Calculated properties

Formula & System & Theory & Remark & ε(+4/+3) − E_VBM, ZnO [eV] \\
\hline
N on O's site with added H near the interface of amorphous Al2O3 on ZnO(11-20) & depth in ZnO = 2.3 Å, relative to interface 1 & TASK & one site in one model; one charge is only metastable; the passivant doesn't stay bonded at the defect; an unsure charge correction; the same calculation in HSE06 missed its lab check & -0.38 \\